Calculated properties

We ran LDA on Mo$_3$AsP$_2$ (No. 187) and found that its volume is 14 Å³/atom.

When ordered FrCs$_{0.5}$K$_{1.5}$Cl$_3$ (No. 12) is calculated with r2SCAN, the volume is 38 Å³/atom.

We ran r2SCAN+rVV10 on SnIn$_2$Se$_2$Te$_2$ (No. 160) and found that its volume is 28 Å³/atom.

We ran SOGGA on K3ZnF6 (P-1) (+3% biaxial strain in the (001) plane) and found that its volume is 16 Å³/atom.